Calculated properties

When B4HfZr (space group Immm) is calculated with r²SCAN, the absorption of a small sphere in water (400 to 700 nm) is 14 μm²/μm³ and the absorption of a small sphere in water (700 to 1350 nm) is 4.7 μm²/μm³.
We ran r²SCAN on Ni5Pd (space group Pmmn) and found that its states at the Fermi level is 1.21 per eV per atom.
We ran r²SCAN on SnTa4 (space group C2/m) and found that its electrons per atom (filled shells, Ta 5d) is 4.0, its band centre from the Fermi level (filled shells, Ta 5d) is -1.99 eV, its electrons per atom (filled shells, Sn 5s) is 1.3, its band centre from the Fermi level (filled shells, Sn 5s) is -8.57 eV, its electrons per atom (filled shells, Sn 5p) is 2.9 and its band centre from the Fermi level (filled shells, Sn 5p) is -3.97 eV.
We ran r²SCAN on Ca2Cu2GePd5 (space group P4/mbm) and found that its field gradient Vzz (Ca) is -1.46 ×10²¹ V/m², its field gradient's asymmetry (Ca) is 0.22, its quadrupole coupling size (Ca) is 1.44 MHz, its highest NQR line (Ca) is 0.307 MHz, its field gradient Vzz (Cu) is -5.50 ×10²¹ V/m² and its field gradient's asymmetry (Cu) is 0.65.
When Cu3Ge4PtY2 (space group P-4m2) is calculated with r²SCAN, the absorption of a small sphere in water (400 to 700 nm) is 17 μm²/μm³ and the absorption of a small sphere in water (700 to 1350 nm) is 6.0 μm²/μm³.
When Cd2Na14O9 (space group P-3) is calculated with r2SCAN + SOC, the valence spin splitting is 0.00 meV, the valence spin splitting coefficient α is 0.00 eV Å, the conduction spin splitting is 0.00 meV and the conduction spin splitting coefficient α is 0.00 eV Å.
When Ag2LaMg2Sn2 (space group R-3m) is calculated with r²SCAN, the permittivity at 633 nm (ε1) is 7.0 and the permittivity at 633 nm (ε2) is 20.
We ran r2SCAN+rVV10 on Br5Rb2STa (space group I4mm) and found that its formation energy is -1.52 eV per atom.
We ran r²SCAN on Mo3V2 (space group R-3m) and found that its mean Bader basin volume (V) is 10.9 Å³ and its mean Bader basin volume (Mo) is 17.0 Å³.
When AuCRuY2 (space group P4/mmm) is calculated with r²SCAN, the calculated band gap with spin-orbit coupling is 0.00 eV.
We ran r²SCAN on Pd12Te (space group P-1) and found that its electrons per atom (filled shells, Pd 4d) is 9.3, its band centre from the Fermi level (filled shells, Pd 4d) is -2.52 eV, its electrons per atom (filled shells, Te 5s) is 1.7, its band centre from the Fermi level (filled shells, Te 5s) is -12.45 eV, its electrons per atom (filled shells, Te 5p) is 3.7 and its band centre from the Fermi level (filled shells, Te 5p) is -5.37 eV.
We ran r2SCAN+rVV10 on BaAgScTe3 (space group P21/m) and found that its volume is 31.0 Å³ per atom.
When Ac2CsIO8 (space group P2/m) is calculated with r2SCAN shifted to the HSE06 gap, the refractive index at 589 nm (at 21° from a) is 1.87, the refractive index at 589 nm (at 37° from c) is 1.89 and the refractive index at 589 nm (along b) is 1.90.
When YSc2Zn9 (space group R-3m) is calculated with r²SCAN, the permittivity at 633 nm (ε1) is -2.8 and the permittivity at 633 nm (ε2) is 13.
We ran r²SCAN on AuMg4Zn3 (space group R-3m) and found that its states at the Fermi level per eV per atom of its element (Au 5d) is 0.041 and its states at the Fermi level per eV per atom of its element (Zn 3d) is 0.004.
We ran r2SCAN+rVV10 on SSeSi (space group P2_1/c) and found that its bulk over shear modulus is 1.80, its longitudinal sound speed is 3.10 km/s, its transverse sound speed is 1.75 km/s, its mean sound speed is 1.95 km/s, its Debye temperature is 198 K and its minimum lattice thermal conductivity is 0.43 W/(m K).